Simulation summary

Q: What does r2SCAN give for Ti₃Ta₂C₄ (C2/m, #12) (face: (3 1 -2), rich: C)?
A: The surface energy of the lowest termination of (31−2) at the C-rich limit is 2.07 J/m² and the work function of the lowest termination of (31−2) at the C-rich limit is 3.89 eV.

Q: What does r2SCAN give for Hf2Ti3C4 (C2/m) (face: (3 1 -2), rich: C)?
A: The surface energy of the lowest termination of (31−2) at the C-rich limit is 1.88 J/m² and the work function of the lowest termination of (31−2) at the C-rich limit is 3.62 eV.